Q: What does DFT (r2SCAN) give for NpB$_3$H$_{12}$ [No. 226]?
A: The B–H nearest-neighbor distance is 1.23 Å and the Np–H nearest-neighbor distance is 2.37 Å.

Task: estimate the r2SCAN+rVV10 result for C26H6F4N4S4 [P-1].
Answer: C–H nearest-neighbor distance 1.08 Å, C–N nearest-neighbor distance 1.16 Å, C–F nearest-neighbor distance 1.32 Å, NN C–C separation 1.36 Å and C–S nearest-neighbor distance 1.72 Å

Task: estimate the DFT (r2SCAN) result for Fr$_3$LaAs$_2$O$_8$ [No. 164].
Answer: As–O nearest-neighbor distance 1.67 Å, La–O nearest-neighbor distance 2.40 Å and Fr–O nearest-neighbor distance 2.94 Å

Q: What does DFT (r2SCAN) give for Nb$_2$TaB$_6$ [No. 191]?
A: The NN B–B separation is 1.79 Å, the Ta–B nearest-neighbor distance is 2.43 Å and the Nb–B nearest-neighbor distance is 2.44 Å.

Task: estimate the r2SCAN+U result for K2YPuO6 [Fm-3m].
Answer: Pu–O nearest-neighbor distance 2.00 Å, Y–O nearest-neighbor distance 2.24 Å and K–O nearest-neighbor distance 3.00 Å

Q: What does DFT (r2SCAN) give for AgBaO$_2$ [No. 123]?
A: The Ag–O nearest-neighbor distance is 2.14 Å and the Ba–O nearest-neighbor distance is 2.82 Å.

Task: estimate the DFT (r2SCAN) result for InAgRbF$_6$ [No. 5].
Answer: In–F nearest-neighbor distance 2.03 Å, Ag–F nearest-neighbor distance 2.12 Å and Rb–F nearest-neighbor distance 2.78 Å

Q: What does DFT (r2SCAN) give for RhMnSi [No. 189]?
A: The Rh–Si nearest-neighbor distance is 2.40 Å and the Mn–Si nearest-neighbor distance is 2.59 Å.